Simulation summary

Task: estimate the r²SCAN+D3(BJ)-ATM result for a sheet of Cu2SnCl6.
Answer: CBM depth below vacuum 5.02 eV

Task: estimate the hybrid DFT (HSE06) result for a CaRu2As2(1 0 0) slab (space group I4/mmm) (slab thickness = 8.3 Å).
Answer: workfunction 4.17 eV

Q: What does hybrid DFT (HSE06) give for PtAuCuIn (space group I-4m2)?
A: The electronic density of states near the Fermi level (within about 0.2 eV) is 0.235 states/eV per atom and the average v_F is 11.64 10⁵ m/s.

Q: What does DFT (r2SCAN) give for a neutral Sn vacancy in RuRhZnSn (space group F-43m) (32-atom cell)?
A: The electronic density of states near the Fermi level (within about 0.4 eV) is 0.612 states/eV per atom.

Task: estimate the DFT-PBEsol result for a (0001)-oriented film of MnIr2Al4 (thickness: approx. 13 Å, indexing: ordered cell).
Answer: net magnetization 0.45 μB/atom

Task: estimate the r²SCAN+D4 result for P substituting for Te (P_Te) (site 2 of 3) in Cd5ZnSe3Te3 (space group P3m1) (1/9 substitution).
Answer: substitution energy E_sub 1.63 eV

Q: What does HISS give for Ca4Au8SO15 (space group P1)?
A: The calculated largest eigenvalue gap in the neighborhood of the Fermi level is 3.657 eV and the calculated HOMO-LUMO energy gap ΔE_HL is 3.657 eV.

Task: estimate the MS1 result for the (100) surface of Na4GaI5 (space group C2/m) (19.7 Å film).
Answer: ionization potential 5.21 eV